First-principles data

RhAsO$_{4}$ (Cmmm) by DFT-r2SCAN -> imaginary part of the dielectric constant due to interband transitions at 0.5 eV 0.19, imaginary part of the dielectric constant due to interband transitions at 0.75 eV 0.12, imaginary part of the dielectric constant due to interband transitions at 1 eV 0.13, imaginary part of the dielectric constant due to interband transitions at 1.25 eV 0.19, imaginary part of the dielectric constant due to interband transitions at 1.5 eV 0.45, imaginary part of the dielectric constant due to interband transitions at 2 eV 0.72